Calculated properties

| Compound | Space group | Theory | Calculated band gap [eV] | experiment |
|---|---|---|---|---|
| Ca(ClO$_{2}$)$_{2}$ | Ccce, no. 68 | r2SCAN+rVV10 | 2.8 | - |
| SrLaO2Br | Cmcm | HSE06 | 4.4 | - |
| C$_{2}$H$_{12}$B$_{10}$ | C2/m, no. 12 | HSE06 | 7.5 | - |
| MgHgCd | P4mm, no. 99 | PBEsol | 0.0 | - |
| NiHfS$_{2}$ | P6$_{3}$mc, no. 186 | HSE06 | 0.7 | - |
| Ca$_{3}$Pd$_{2}$H$_{7}$ | I4/mmm, no. 139 | PBEsol | 0.0 | - |
| BaMoO$_{4}$ | P$\bar{6}$, no. 174 | HSE06 | 3.7 | BaMoO4 (scheelite, I41/a): optical gap 4.3 eV (powder, solid-state synthesis at 900 C, crystallite size 154 nm, UV-Vis absorption) |
| Li$_{2}$GeF$_{6}$ | P$\bar{3}$1m, no. 162 | HSE06 | 9.0 | - |